First-principles data

| formula | symmetry | theory | remark | result |
|---|---|---|---|---|
| Ga$_{2}$InY$_{3}$La$_{3}$Ge$_{3}$ | C2, #5 | r²SCAN | - | shortest center-to-vertex distance in the Ge coordination polyhedron 2.635 angstrom; longest center-to-vertex distance in the Ge coordination polyhedron 2.779 angstrom |
| Hf2SnPtSe8 | P3m1 | optB86b-vdW | doubtful: it includes the strain energy of another functional's geometry | ΔH$_{f}$ -0.9 eV per atom |